First-principles data

With a symmetry test for piezoelectricity, we obtain for Be2GaO2(BO3) (Imma) a largest harvesting figure e31,f²/ε of 0.0 GPa, a hydrostatic piezoelectric coefficient of 0.0 pC/N, a largest piezoelectric shear coefficient of 0.0 pC/N and a largest coupling of a shear thickness vibration of 0.0 %.

With a symmetry test for piezoelectricity, we obtain for α-aluminum oxyhydroxide a largest harvesting figure e31,f²/ε of 0.0 GPa, a hydrostatic piezoelectric coefficient of 0.0 pC/N, a largest piezoelectric shear coefficient of 0.0 pC/N and a largest coupling of a shear thickness vibration of 0.0 %.